Ti6NbMoC4 (space group R3m), Hf substituting for Ti (site 1 of 2), 1 in 12 by DFT-PBEsol -> substitution energy 0.14 eV
D03 Fe3Ge, Bi_Ge defect, 1 in 8 by PET-OMat-S (machine-learned potential) -> substitution energy 2.56 eV
Ga2Te3 (space group I41md), Si substituting for Ga, 1 in 12 by DFT (LDA) (remark: doubtful: it includes the strain energy of another functional's geometry) -> substitution energy 1.48 eV
Hf4N5 (space group I4/m), P substituting for N (4-fold site), 1 in 20 by DFT-r2SCAN (remark: doubtful) -> substitution energy 2.44 eV